Simulation summary

At the PBE+U level, EuCoZn4 (Pmma) shows a magnetic moment per atom of 1.18 Bohr magnetons per atom.
At the optB86b-vdW level, V2SSe3 (P3m1) (+1% biaxial strain in the (0001) plane) shows a magnetic moment per atom of 0.27 Bohr magnetons per atom.
According to GGA-PBE, ordered Na0.5Li0.5MnO2 (P2) has a magnetic moment per atom of 0.00 Bohr magnetons per atom.
At the optB88-vdW level, NiWO4 (nickel tungstate) (Cmmm) (in the ferromagnetic phase) shows a magnetic moment per atom of 0.27 Bohr magnetons per atom.
At the GGA-PBEsol level, CsCrS2 (R-3m) shows a magnetic moment per atom of 0.75 Bohr magnetons per atom.
According to GGA-PBEsol, SrMn2As2 (P-3m1) has a magnetic moment per atom of 0.00 Bohr magnetons per atom.
At the DFT-LDA level, MnSe (manganese selenide) (Fm-3m) shows a magnetic moment per atom of 2.00 Bohr magnetons per atom.
Experiment gives Ni0.75Pt0.25 (alloy) a saturation moment per atom of 0.44 μB. At the GGA-PBEsol level, PtNi3 (Pmmm) shows a magnetic moment per atom of 0.59 Bohr magnetons per atom.